Formula, Space group, System, Functional, Remark, Result
Ta3WN4, P-6m2, "Bi substituting for W, 1 in 4", WC, -, density of states within about 0.4 eV of the Fermi energy 0.136 states/eV per atom
BiMnSbTe4, "R3m, #160", -, DFT (PBE), -, largest single-site spin moment (m_max) 4.255 Bohr magnetons
GeSi, "P1, #1", "neutral interstitial hydrogen, 32-atom cell, Si-rich growth conditions", LAK, doubtful: it includes the strain energy of another functional's geometry, ΔE_f 1.82 eV
Bi3La, "Pm-3m, #221", -, DFT-LDA, doubtful, density of states within about 0.4 eV of the Fermi energy 0.532 states/eV per atom
GePt2Si, "Pmma, #51", "arsenic-on-germanium substitution, 1 out of 8", r2SCAN meta-GGA, -, density of states within about 0.4 eV of the Fermi energy 0.225 states/eV per atom
MgO2Zn(010) surface, "Pmc21, #26", film thickness 11.2 Å, DFT (PBEsol), -, ionization potential 5.20 eV
zirconium mononitride, -, "slab model of the (10-10) surface, ca. 8 Å thick, outermost zirconium exchanged for vanadium", DFT (PBE), -, density of states within about 0.2 eV of the Fermi energy 0.602 states/eV per atom; spin polarization ratio near the Fermi energy 42.11 %; largest single-site spin moment (m_max) 0.662 Bohr magnetons
matlockite-type BaFCl, P4/nmm, "S substituting for Cl, 1 in 8", DFT (PBE), -, total spin magnetic moment of the cell 0.999 Bohr magnetons; largest single-site spin moment (m_max) 0.496 Bohr magnetons
CdZnS2, R3m, "(11-20) surface, 5.9 Å film", DFT-LDA, -, theoretical band gap 2.12 eV
zirconium cobalt hydride, "Cmcm, #63", -, DFT (PBEsol), -, density of states within about 0.2 eV of the Fermi energy 0.492 states/eV per atom
ClLi4P(11-20) surface, "R-3m, #166", film thickness 4.2 Å, DFT (PBE), doubtful: it includes the strain energy of another functional's geometry, surface formation energy 0.37 J m-2
Ag2Au3Bi, "R32, #155", -, DFT-LDA, doubtful: it relaxed to a cell whose proportions differ from the given one's by over 8%, cell volume per atom 18.1 Å^3/atom